{"compound": "monoclinic ReSnTeS2Se", "space_group": "Cm, #8", "system": "(010) plane strained biaxially by +1.5%", "method": "r2SCAN meta-GGA", "mean density of states in a window of roughly ±0.4 eV centred on EF [states/eV per atom]": 0.372, "strain energy Es [meV atom⁻¹]": 2.377, "average in-plane stress (tensile positive) [GPa]": 0.985}
{"compound": "monoclinic Zr3TiTe8", "space_group": "C2/m, #12", "method": "r2SCAN+rVV10", "remark": "doubtful: it includes the strain energy of another functional's geometry", "formation energy per atom [eV/atom]": -1.0}
{"compound": "cubic FeIrCuZn", "space_group": "F-43m, #216", "method": "optB88-vdW", "magnetic moment [Bohr magnetons per atom]": 0.8}
{"compound": "trigonal CsHgScF6", "space_group": "P312, #149", "system": "keeping the CsHgGaF6 lattice", "method": "OFR2", "remark": "doubtful", "hole eff. mass (directional harmonic avg.) [mₑ]": 7.069}
{"compound": "tetragonal Cu2PbAs2", "space_group": "I-42d, #122", "method": "DFT-LDA", "mean density of states in a window of roughly ±0.2 eV centred on EF [states/eV per atom]": 0.343}
{"compound": "SrIn2O4", "space_group": "I4/mmm", "method": "HSE06+D3(BJ)", "theoretical smallest direct gap [eV]": 2.395, "expt.": "SrIn2O4 (tunnel structure, Pnma): band gap 3.6 eV"}
{"compound": "rhombohedral CoCrCl6", "space_group": "R-3, #148", "method": "DFT (PBEsol)", "cell volume per atom [Å³/atom]": 19}
{"compound": "tetragonal Na2Zn2SbAs", "space_group": "P-4m2, #115", "method": "SevenNet-l3i5 (machine-learned potential)", "remark": "without LO-TO splitting", "highest Γ-point phonon frequency [cm-1]": 182}
{"compound": "rhombohedral NaHgF3", "space_group": "R3c, #161", "method": "PET-MAD-S 1.6 (machine-learned potential)", "remark": "without LO-TO splitting", "highest Γ-point phonon frequency [cm-1]": 406}
{"compound": "orthorhombic InGa2BP4", "space_group": "Imm2, #44", "method": "PET-OMAD-S (machine-learned potential)", "formation energy per atom [eV/atom]": -0.2}
{"compound": "trigonal Bi2Te3", "space_group": "P-3m1, #164", "system": "(0001) plane strained biaxially by +2%", "method": "mBEEF", "electron effective mass m* [mₑ]": 0.13, "expt.": "unstrained Bi2Te3 (tetradymite, R-3m): electron mass 0.58 m_e (density-of-states)"}
{"compound": "orthorhombic Ti2CoRuGe2", "space_group": "Pmc21, #26", "method": "PET-OMat-S (machine-learned potential)", "Voigt–Reuss–Hill shear modulus [GPa]": 59.80, "aggregate Young's modulus Y (VRH) [GPa]": 159.8, "ν (Hill average)": 0.336, "longitudinal wave velocity of the polycrystalline aggregate [km/s]": 5.655, "polycrystalline shear wave velocity [km/s]": 2.810, "Debye temperature (elastic) [K]": 383.7}